Calculated properties

| compound | space group | system | method | remark | result |
|---|---|---|---|---|---|
| Nd3SbO7 | Cmcm | - | r²SCAN | 4f levels left out | calculated band gap 3.47 eV |
| ZrPt | Cmcm | neutral Zr vacancy, Zr-rich | r²SCAN | - | defect formation energy 3.98 eV |
| alpha-NbO<sub>2</sub> | - | hydrogen interstitial (H<sub>i</sub>) | r2SCAN, against HSE06's band edges | - | formation energy of interstitial H⁺ at the valence-band top 0.74 eV |
| La3GaC | Pm-3m | - | r²SCAN | - | bulk modulus 58 GPa |
| N<sub>6</sub>Ta<sub>5</sub> | P6<sub>3</sub>/mcm | - | HSE | - | calculated band gap 0.00 eV |
| BaPt<sub>2</sub>Zn<sub>9</sub> | I4<sub>1</sub>/amd | (100) face | r²SCAN | - | surface energy 1.05 J/m² |
| MgTe<sub>3</sub>Zn<sub>2</sub> | Cc | - | HSE06+D3 | - | volume 29.0 Å³ per atom |
| Rb2CrS3 | C2/c | - | r2SCAN+rVV10 | - | bulk modulus 31 GPa |
| CrDy<sub>3</sub>O<sub>6</sub> | R-3 | - | HSE | 4f levels left out | calculated band gap 4.81 eV |
| AgAsGeSe | R3m | (0001) face | RPBE | relaxed again to a volume 10% larger than its try's | adsorption energy of CO by RPBE -0.22 eV |
| BiGa<sub>2</sub>P | I-42d | - | r²SCAN | - | density 6.22 g/cm³; cohesive energy 3.05 eV/atom |
| AgCdCuSnTe<sub>4</sub> | I-4 | - | r2SCAN+rVV10 | - | bulk modulus 48 GPa |